Calculated properties

silver manganese chloride (Ag3MnCl7) in Cm, #8 by r2SCAN+U+rVV10 => resistivity times mean free path along worst axis 174 ×10⁻¹⁶ Ω m², spin polarisation of current 93 %
strontium platinum aluminum germanide (Sr3PtAl3Ge2) in P-62m, #189 by r2SCAN => resistivity times mean free path along worst axis 51.4 ×10⁻¹⁶ Ω m²
lanthanum zinc indium selenide (La2ZnInSe5) in Cmc21, #36 by r2SCAN+rVV10 => resistivity times mean free path along worst axis 55.9 ×10⁻¹⁶ Ω m²
thorium copper silicide (ThCu4Si3) in P4/mmm, #123 by r2SCAN => resistivity times mean free path along worst axis 27.1 ×10⁻¹⁶ Ω m²
Hf-Ru-Pt compound Hf2RuPt5 in Pbam, #55 by r2SCAN => resistivity times mean free path along worst axis 17.8 ×10⁻¹⁶ Ω m²
PtCuAu6 in P4/mmm by r2SCAN => resistivity times mean free path along worst axis 12.5 ×10⁻¹⁶ Ω m²
Sc-Ru-Bi compound Sc2RuBi in P4/mmm, #123 by r2SCAN => resistivity times mean free path along worst axis 33.1 ×10⁻¹⁶ Ω m²
Y-Zr-Co compound Y2ZrCo2 in P4/mbm, #127 by r2SCAN => resistivity times mean free path along worst axis 25.4 ×10⁻¹⁶ Ω m²
Ta-Mo-Au compound Ta5Mo4Au in P4/mmm, #123 by r2SCAN => resistivity times mean free path along worst axis 17.3 ×10⁻¹⁶ Ω m²
yttrium iridium silicide (Y2Ir3Si4) in Cmce, #64 by r2SCAN => resistivity times mean free path along worst axis 30.8 ×10⁻¹⁶ Ω m²
Nb-Au compound Nb5Au2 in I4/mmm, #139 by r2SCAN => resistivity times mean free path along worst axis 19.4 ×10⁻¹⁶ Ω m²
Ni2HoB2C in I4/mmm, #139 by r2SCAN => resistivity times mean free path along worst axis 11.4 ×10⁻¹⁶ Ω m²
ordered CaIn0.25Ga0.75 in Pmm2, #25 by r2SCAN => resistivity times mean free path along worst axis 55.5 ×10⁻¹⁶ Ω m²
barium tantalum niobium oxide (BaTa2Nb2O6) in P4/mmm, #123 by r2SCAN => resistivity times mean free path along worst axis 27.4 ×10⁻¹⁶ Ω m²
Ti8MnSi2 in Immm by r2SCAN => resistivity times mean free path along worst axis 46.5 ×10⁻¹⁶ Ω m²
Ca2PdP2 in C2/m by r2SCAN => resistivity times mean free path along worst axis 74.5 ×10⁻¹⁶ Ω m²